SrSnS₂F in P4/nmm, tetragonal, (100) surface plane, d_slab = 7.8 Å | DFT-PBEsol | ionization potential (IP) 5.1 eV
ordered Si₀.₅Sn₀.₅ in P-3m1, trigonal, (10-10) surface plane, H-capped slab of thickness 14.7 Å | DFT-PBEsol | ionization potential (IP) 4.4 eV
Rb₃RhH₆ in Fm-3m, cubic, (110) surface plane, d_slab = 12.2 Å | MS0 | ionization potential (IP) 3.7 eV
CaLaAgSe₃ in P2₁/m, monoclinic, (001) surface plane, d_slab = 17.9 Å | N12-SX | ionization potential (IP) 5.3 eV
TiIrO₄, (110)-oriented slab, t_film ≈ 9 Å, surface ∥ parent {100}_tet | HSE12s | ionization potential (IP) 7.6 eV
MgB₂C₂ in Pnnm, orthorhombic, (001) surface plane, d_slab = 8.3 Å | DFT-HSE06 | ionization potential (IP) 5.4 eV
CaHgI₂ in R-3m, rhombohedral, (11-20) surface plane, d_slab = 15.4 Å | DFT-PBEsol (remark: doubtful: this method may have relaxed the cell to another structure than the given one) | ionization potential (IP) 5.6 eV
MgHfAs₂, (11-20)-oriented slab, ≈8-Å-thick layer, indices in the ordered crystal's lattice basis | DFT-r2SCAN | ionization potential (IP) 4.4 eV
KBaSb in P63/mmc, (11-20) surface, 6.0 Å film | WC | ionization potential (IP) 2.4 eV
full-Heusler Ba₂AuSb, (110) surface plane, d_slab = 14.3 Å | DFT-r2SCAN | ionization potential (IP) 3.2 eV
Ti2SnO6 in P-31m, (10-11) surface, 12.4 Å film | HISS+SOC | ionization potential (IP) 9.1 eV
CoPS in P21/c, (010) surface, 10.7 Å film | DFT-r2SCAN | ionization potential (IP) 5.2 eV